Simulation summary

At the hybrid DFT (HSE06) level, a two-dimensional (2D) nanosheet of Te3V2 shows a WF of 4.7 eV.

According to rev-vdW-DF2, a two-dimensional (2D) nanosheet of rhombohedral SiTe (silicon monotelluride) (space group R-3m, #166) (2-layer stack) (remark: doubtful) has a WF of 4.1 eV.

According to DFT (PBEsol), a (110) thin film of HfMn3Ta2 (~9 Å thick, outermost Mn replaced by Co) has a WF of 4.4 eV.

According to DFT (r2SCAN), a (110)-oriented surface of tetragonal Pd3Ti4V (space group P4/mmm, #123) (t_film = 10.2 Å) (remark: doubtful) has a WF of 4.0 eV.

At the DFT (r2SCAN) level, a (100)-oriented surface of tetragonal Al2InZn2 (space group I4/mmm, #139) (t_film = 7.9 Å) shows a WF of 4.5 eV.

At the DFT (PBEsol) level, a (10-10)-oriented surface of hexagonal Al3RuSc2 (space group P6_3/mmc, #194) (t_film = 4.6 Å) shows a WF of 3.6 eV.

According to DFT (PBEsol), a (10-10)-oriented surface of trigonal C3HfZr2 (space group P-3m1, #164) (t_film = 11.4 Å) has a WF of 3.6 eV.

According to v2-sregTM, a two-dimensional (2D) nanosheet of rhombohedral Hf2Se6Ta (space group R-3, #148) (2-layer stack) has a WF of 5.0 eV.

At the DFT (r2SCAN) level, a (001)-oriented surface of orthorhombic Ba3Sr (space group Cmcm, #63) (t_film = 10.3 Å) shows a WF of 2.4 eV.

At the DFT (r2SCAN) level, the (010) surface of MgY3Pd2CuAl2 (space group Amm2) (6.2 Å film) shows a WF of 2.9 eV.

According to DFT (r2SCAN), a (001)-oriented surface of orthorhombic Ta6TiW5 (space group Immm, #71) (t_film = 20.5 Å) has a WF of 4.9 eV.

According to MS-B86bl, a (110)-oriented surface of tetragonal S4Sc5Si (space group I4/m, #87) (t_film = 5.8 Å) has a WF of 2.5 eV.